DFT results

compound & system & theory & remark & result \\
\hline
the product complex of the gas-phase ligand exchange Co(acac)2 + SiH(CH3)3 → CoH(acac) + Si(CH3)3(OC(CH3)(CHC(CH3)(O))) & quartet; acac: acetylacetonate & ωB97X-D3(BJ) & - & S_rel (298 K, 1 bar, separated reactants as zero) -156.3 J/(mol K); sum of Hirshfeld charges on the atoms of the first reactant 0.01 e; excess of spin-up over spin-down electrons on the first reactant's atoms 2.92 \\
the product complex of the gas-phase protolysis Ti(CH3CH(CH3)O)4 + CH3OH → Ti(CH3CH(CH3)O)3(CH3O) + CH3CH(CH3)OH & singlet & ωB97X-D3(BJ) & - & S_rel (298 K, 1 bar, separated reactants as zero) -167.3 J/(mol K); sum of Hirshfeld charges on the atoms of the first reactant 0.04 e \\
ZrCl₄·HN(CH₃)₂ adduct preceding gas-phase protolysis to Zr(N(CH₃)₂)Cl₃ and HCl & multiplicity: singlet & ωB97X-D3(BJ) & - & S_rel (298 K, 1 bar, separated reactants as zero) -161.8 J/(mol K); sum of Hirshfeld charges on the atoms of the first reactant -0.23 e \\
encounter complex for gas-phase conversion of Ti(C₂H₅)Cl₃ and Zn(C₂H₅)₂ into Ti(C₂H₅)₂Cl₂ and Zn(C₂H₅)Cl by ligand exchange & multiplicity: singlet & ωB97X-D3(BJ) & - & S_rel (298 K, 1 bar, separated reactants as zero) -199.1 J/(mol K); titanium–zinc interatomic distance for the additional bond joining the reactants 2.74 Å; MBO(Ti–Zn) for the additional bond between reactants 1 and 2 0.16; chlorine–zinc interatomic distance for the additional bond joining the reactants 2.79 Å; MBO(Cl–Zn) for the additional bond between reactants 1 and 2 0.14; sum of Hirshfeld charges on the atoms of the first reactant -0.13 e \\
pre-reaction complex for the gas-phase abstraction reaction Zn(CH₃)₂ + O → Zn(CH₂)(CH₃) + OH & S = 1 & ωB97X-D3(BJ) & a structure keeps a stray imaginary mode & S_rel (298 K, 1 bar, separated reactants as zero) -94.0 J/(mol K); zinc–oxygen interatomic distance for the additional bond joining the reactants 1.83 Å; MBO(Zn–O) for the additional bond between reactants 1 and 2 0.91; sum of Hirshfeld charges on the atoms of the first reactant 0.35 e; excess of spin-up over spin-down electrons on the first reactant's atoms 0.99 \\
Ti(CH₃)Cl₃·HN(CH₃)₂ adduct preceding gas-phase protolysis to Ti(N(CH₃)₂)(CH₃)Cl₂ and HCl & multiplicity: singlet & ωB97X-D3(BJ) & - & S_rel (298 K, 1 bar, separated reactants as zero) -168.3 J/(mol K); sum of Hirshfeld charges on the atoms of the first reactant -0.27 e \\
reactant complex of the gas-phase oxidative addition IrCp(CO) + Cl2 → IrCpCl2(CO) & S = 1 & ωB97X-D3(BJ) & - & S_rel (298 K, 1 bar, separated reactants as zero) -112.5 J/(mol K); sum of Hirshfeld charges on the atoms of the first reactant -0.03 e; excess of spin-up over spin-down electrons on the first reactant's atoms 1.94 \\
the product complex of the gas-phase protolysis Co(CH2CHCH2)(CO)3 + (CH3)3CNH2 → Co((CH3)3CNH)(CO)3 + CH3CHCH2 & singlet & ωB97X-D3(BJ) (ωB97X-V for some structures) & - & S_rel (298 K, 1 bar, separated reactants as zero) -178.6 J/(mol K) \\